{"compound": "amorphous In-Ga-Zn oxide (In:Ga:Zn = 2:3:1)", "system": "O atom (bonded to 2 In and 1 Ga; 3.28 Å from the defect) at interstitial H (charge -1; as a hydroxyl; nearest metals Ga at 2.3 Å, Ga at 2.3 Å, Ga at 2.7 Å, In at 2.8 Å and In at 2.9 Å)", "method": "HSE06 on r2SCAN geometries", "remark": "such values missed their lab check; a learned potential made the glass; metals trap two of the electrons, and in HSE06 such forms are almost never as stable as charge +1", "¹⁷O quadrupole coupling C_Q (eQV_zz/h) [MHz]": 5.55}
{"compound": "Ga₂O₃ with an amorphous structure", "system": "O atom (bonded to 3 Ga; 3.19 Å from the defect) at an O vacancy (charge 0; the missing O was bonded to 3 Ga; nearest metals Ga at 2.1 Å, Ga at 2.1 Å, Ga at 2.3 Å, Ga at 3.0 Å and Ga at 3.2 Å)", "method": "r2SCAN", "remark": "such values missed their lab check; a learned potential made the glass", "¹⁷O quadrupole coupling C_Q (eQV_zz/h) [MHz]": 5.51, "electric-field-gradient (EFG) asymmetry η": 0.43}
{"compound": "amorphous In-Ga-Zn oxide (In:Ga:Zn = 10:1:1)", "system": "O atom (bonded to 4 In; 3.88 Å from the defect) at an O vacancy (charge +2; the missing O was bonded to 2 In and 1 Ga; nearest metals Ga at 2.1 Å, In at 2.4 Å, In at 2.4 Å, Zn at 2.9 Å and In at 3.5 Å)", "method": "HSE06 on r2SCAN geometries", "remark": "such values missed their lab check; a learned potential made the glass; the sign means little, as η is near 1", "¹⁷O quadrupole coupling C_Q (eQV_zz/h) [MHz]": 2.79}
{"compound": "amorphous Ga-Zn oxide (Ga:Zn = 5:1)", "system": "O atom (bonded to 3 Ga at 1.83 to 1.89 Å) (the lower in coupling of 2 such), defect-free, quenched sample 6", "method": "r2SCAN with semicore states", "remark": "such values missed their lab check; a learned potential made the glass", "¹⁷O quadrupole coupling C_Q (eQV_zz/h) [MHz]": 5.80}
{"compound": "amorphous In-Ga oxide (In:Ga = 1:1)", "system": "O atom (bonded to 3 In and 1 Ga; 3.02 Å from the defect) at an O vacancy (charge +2; the missing O was bonded to 2 In and 1 Ga; nearest metals In at 1.9 Å, In at 2.3 Å, Ga at 2.6 Å, Ga at 3.1 Å and In at 3.2 Å)", "method": "r2SCAN", "remark": "such values missed their lab check; a learned potential made the glass", "¹⁷O quadrupole coupling C_Q (eQV_zz/h) [MHz]": 2.94, "electric-field-gradient (EFG) asymmetry η": 0.48}
{"compound": "non-crystalline In–Ga–Zn oxide with [In]:[Ga]:[Zn] = 3:2:1", "system": "O atom (bonded to 1 In and 2 Ga; 3.25 Å from the defect) at an O vacancy (charge 0; the missing O was bonded to 1 In and 2 Ga; nearest metals Ga at 1.5 Å, In at 1.9 Å, Ga at 2.2 Å, Ga at 3.4 Å and Ga at 3.5 Å)", "method": "LAK on r2SCAN geometries", "remark": "such values missed their lab check; a learned potential made the glass", "¹⁷O quadrupole coupling C_Q (eQV_zz/h) [MHz]": 4.75}
{"compound": "amorphous In-Ga-Zn oxide (In:Ga:Zn = 1:3:6)", "system": "O atom (bonded to 1 In, 1 Ga and 1 Zn; 2.10 Å from the defect) at interstitial H (charge -1; as a hydroxyl; nearest metals Zn at 2.6 Å, Zn at 2.7 Å, Zn at 2.9 Å, Ga at 3.0 Å and In at 3.2 Å)", "method": "HSE06 on r2SCAN geometries", "remark": "such values missed their lab check; a learned potential made the glass; it may ionize in a larger cell; metals trap two of the electrons, and in HSE06 such forms are almost never as stable as charge +1", "¹⁷O quadrupole coupling C_Q (eQV_zz/h) [MHz]": 2.91}
{"compound": "amorphous In-Ga-Zn oxide (In:Ga:Zn = 2:1:2)", "system": "O atom (bonded to 2 In and 2 Zn; 3.74 Å from the defect) at interstitial H (charge -1; as a hydroxyl; nearest metals Zn at 2.5 Å, In at 2.7 Å, In at 2.8 Å, In at 3.0 Å and Zn at 3.1 Å)", "method": "r2SCAN", "remark": "such values missed their lab check; a learned potential made the glass; metals trap two of the electrons, and in HSE06 such forms are almost never as stable as charge +1; includes a lasting rearrangement of the glass", "¹⁷O quadrupole coupling C_Q (eQV_zz/h) [MHz]": 2.64, "electric-field-gradient (EFG) asymmetry η": 0.84}